Calculated properties

| Compound | Space group | Method | Valence-band hole effective mass at an angle of 13° to a [m_e] | m_h* at 10° from [01−1] [m_e] | m_h* at 18° from [1−1−1] [m_e] |
|---|---|---|---|---|---|
| C18H18O4 | P-1 | r²SCAN+rVV10 | 3.1 | 3.9 | 15 |